{"compound": "SrCrF6", "space_group": "Fm-3m", "method": "r²SCAN+U", "magnetic polarization J [T]": 0.15}
{"compound": "AlHf₂Nb", "space_group": "P4/mmm", "method": "DFT (r2SCAN)", "spectral extent of optical hyperbolicity [eV]": 0.00, "mean ε2 over 800–2500 nm (interband only, no Drude term)": 39}
{"compound": "SrCdGa4O8", "space_group": "Imm2", "method": "hybrid DFT (HSE06)", "theoretical smallest direct band-gap energy E_g,dir [eV]": 4.04, "theoretical band-gap energy (incl. SOC) [eV]": 3.95}
{"compound": "TiP4O12", "space_group": "C2/c", "method": "DFT (r2SCAN)", "heat of formation [eV per atom]": -2.4}
{"compound": "Na₂Co(SeO₄)₂·2H₂O", "space_group": "P1̄", "method": "r²SCAN+U", "stiffness coefficient c44 [GPa]": 24.7, "stiffness coefficient c55 [GPa]": 24.0, "stiffness coefficient c66 [GPa]": 21.3, "stiffness coefficient c14 [GPa]": 5.1, "stiffness coefficient c15 [GPa]": -0.8, "stiffness coefficient c16 [GPa]": -12.2}
{"compound": "Bi6AtO12", "space_group": "R-3", "method": "r²SCAN+rVV10", "mean net atomic charge of Bi from Bader analysis [e]": 1.96, "mean net atomic charge of At from Bader analysis [e]": 2.98, "mean net atomic charge of O from Bader analysis [e]": -1.23}
{"compound": "CrPd5Se", "space_group": "P4/mmm", "method": "DFT (r2SCAN)", "free-carrier plasma frequency [eV]": 3.19, "rms Fermi velocity ⟨v_F²⟩^(1/2) [×10⁵ m/s]": 2.75, "ρ·λ [×10⁻¹⁶ Ω m²]": 14.9, "lowest Drude plasma frequency [eV]": 2.99, "maximum plasma energy ħω_p [eV]": 3.56, "ρ × λ (best axis) [×10⁻¹⁶ Ω m²]": 13.6}
{"compound": "H₂Rb₂S₄Th", "space_group": "C2/m", "method": "r²SCAN+rVV10", "E_hull [meV atom⁻¹]": 70, "atomization energy per atom [eV per atom]": 4.10, "ρ_calc [g/cm³]": 3.85, "DFT+SOC formation energy [eV per atom]": -1.325}
{"compound": "I-Cu₂MoS₄", "method": "r²SCAN+rVV10 shifted to the HSE06 gap", "theoretical absorption onset energy minus bandgap [eV]": 0.38, "photon energy at which the direct absorption coefficient reaches 10 μm⁻¹ [eV]": 2.50, "optical absorption coefficient for vertical transitions at a wavelength of 589 nm [per μm]": 0.00, "ideal PCE at 0.5 μm absorber thickness (direct transitions only) [%]": 13.4}
{"compound": "Na3Y3ZrS8", "space_group": "R-3m", "method": "DFT (r2SCAN)", "average volume of sodium atoms by Bader partitioning [Å^3]": 9.4, "average volume of yttrium atoms by Bader partitioning [Å^3]": 14.3, "average volume of zirconium atoms by Bader partitioning [Å^3]": 12.5, "average volume of sulfur atoms by Bader partitioning [Å^3]": 33.6}
{"compound": "MgNa₂Se₄U", "space_group": "P2/m", "method": "r²SCAN+rVV10", "Mg–Se nearest-neighbor distance [Å]": 2.78, "U–Se nearest-neighbor distance [Å]": 2.79, "Na–Se nearest-neighbor distance [Å]": 2.96}
{"compound": "ClIMg", "space_group": "C2/m", "method": "r²SCAN+rVV10", "Mg–Cl nearest-neighbor distance [Å]": 2.49, "Mg–I nearest-neighbor distance [Å]": 2.88}